Calculated properties

1. OH-covered amorphous SiO<sub>2</sub> (4.1 nm⁻²), etch step (*O)3Si(OH) + SF4(g) → (*O)3SiF + SF3(OH)(g) (SF4 replacing OH), Si site with initial Si–O bond lengths of 1.59, 1.61, 1.64 and 1.65 Å, cell area 1.45 nm²: RPBE//r²SCAN+rVV10 (remark: not checked against measurements; one patch of a glass that a learned potential made; one site of one small amorphous model; the surface is metastable, as it has a lower form) adsorption energy before reaction (negative if bound) -0.04 eV, reaction energy from the separated reactants to the separated products -0.43 eV, E<sub>rxn</sub> at the best site found, isolated reactants to isolated products -0.58 eV, energy change from the separated reactants to the products as adsorbed, desorption not included 0.01 eV
2. Si(110), with one H on each top Si atom, etch step (*Si)(*SiH)2SiH + HF(g) → (*SiH)2SiHF + *SiH (HF breaking the Si-Si back bond), 1.25 nm² cell: HSE06-D3(BJ)//r²SCAN+rVV10 (remark: not checked against measurements) reactant adsorption energy (negative if bound) -0.12 eV, relative energy of the product (separated reactants = 0) -0.42 eV